Calculated properties

When Te2Br2Cl2 [P1, no. 1] is calculated with r2SCAN+rVV10, the magnetic moment is 0.0 μB per atom.